First-principles data

Al2 Se5 Zn2 (space group No. 164) was studied in rVV10, where its CBM effective mass equals 0.28 m₀. Within DFT-LDA, Hg1 Rb2 Te1 (space group No. 225) is found to have a CBM effective mass of 0.30 m₀. YSeCl (space group F-43m) was studied in r2SCAN meta-GGA, where its CBM effective mass equals 0.75 m₀. Ag1 Li1 Se1 (space group No. 67) was studied in rSCAN (remark: doubtful), where its CBM effective mass equals 0.32 m₀. SrInP (space group P3m1) was studied in r2SCAN meta-GGA, where its CBM effective mass equals 0.32 m₀. Be2 K1 Li1 P2 (space group No. 164) was studied in mBEEF, where its CBM effective mass equals 0.60 m₀. Cl6 Pb2 Sn1 (space group No. 166) was studied in r2SCAN meta-GGA, where its CBM effective mass equals 0.64 m₀. Ba1 Bi1 F1 Mg1 (space group No. 129) was studied in GGA-PBEsol, where its CBM effective mass equals 0.33 m₀. Ag2 Ba2 S4 Se1 Te1 Y2 (space group No. 38) was studied in r2SCAN meta-GGA, where its CBM effective mass equals 0.82 m₀. Ba3P2O2Se6 (space group P-3m1) was studied in GGA-PBEsol, where its CBM effective mass equals 0.35 m₀. Within r2SCAN+D3(BJ)-ATM, LaZrPO6 (space group P312) is found to have a CBM effective mass of 0.71 m₀. Mg5 S4 Se1 (space group No. 139) was studied in r2SCAN meta-GGA (remark: doubtful), where its CBM effective mass equals 0.35 m₀. Within r2SCAN+D4, C1 Cu1 N1 O1 (space group No. 63) is found to have a CBM effective mass of 0.58 m₀. Within PBEsol+D3(BJ), H1 In1 Se2 (space group No. 160) (remark: doubtful) is found to have a CBM effective mass of 0.07 m₀. Al1 Ba2 Nb1 O6 (space group No. 225) was studied in HSE06 hybrid DFT (remark: doubtful), where its CBM effective mass equals 0.97 m₀. In2Ga2Te5S (space group Cm) was studied in r2SCAN+rVV10, where its CBM effective mass equals 0.18 m₀. Within GGA-PBEsol, Mg1 N1 O1 Y1 (space group No. 26) is found to have a CBM effective mass of 0.30 m₀. As2 H2 O6 Ti1 (space group No. 147) was studied in r2SCAN+D3(BJ), where its CBM effective mass equals 1.66 m₀. Al2 B1 In1 N1 P3 (space group No. 8) was studied in HSE06 hybrid DFT, where its CBM effective mass equals 0.16 m₀. Within r2SCAN meta-GGA, GaAlBP3 (space group Imm2) is found to have a CBM effective mass of 0.35 m₀. Within GGA-PBEsol, Al1 B2 Fe1 O6 (space group No. 148) (remark: not the ground state; doubtful) is found to have a CBM effective mass of 6.39 m₀. Hf1 O12 Sn3 Zn4 (space group No. 2) was studied in r2SCAN meta-GGA, where its CBM effective mass equals 0.25 m₀. Within DFT-LDA, Mg2 Rb2 Sn1 Te4 (space group No. 12) (remark: doubtful) is found to have a CBM effective mass of 0.40 m₀. Br6 Cd2 In1 Na1 (space group No. 146) was studied in r2SCAN meta-GGA, where its CBM effective mass equals 0.50 m₀. Within r2SCAN+rVV10, Hg2 S3 Se1 Zn2 (space group No. 1) is found to have a CBM effective mass of 0.15 m₀. Within BEEF-vdW, As1 Ga4 P2 Sb1 (space group No. 82) is found to have a CBM effective mass of 0.04 m₀. Al3 Ga1 N8 Sc4 (space group No. 160) was studied in r2SCAN meta-GGA, where its CBM effective mass equals 0.41 m₀. Within LMBJ, Ca5 S3 Se1 Te1 (space group No. 8) (remark: doubtful) is found to have a CBM effective mass of 0.48 m₀. Within mTASK, Li6 S2 Se1 (space group No. 139) (remark: doubtful) is found to have a CBM effective mass of 0.39 m₀. Cd2 Ge1 Te4 (space group No. 82) was studied in SCAN, where its CBM effective mass equals 0.10 m₀. In2 N7 Sc2 Y3 (space group No. 139) was studied in HSE12s, where its CBM effective mass equals 0.29 m₀. Within DFT-LDA, Ir1 Na1 S2 (space group No. 160) is found to have a CBM effective mass of 0.33 m₀.